First-principles data

Calculations on orthorhombic InSr<sub>3</sub> in Pnma with r2SCAN yield a bulk modulus K of 18 GPa. With r2SCAN, we obtain for the (10-13) surface plane of Tb₂Ir₃Si (terbium iridium silicide) in #194 an E<sub>surf</sub> of 1.76 J/m2.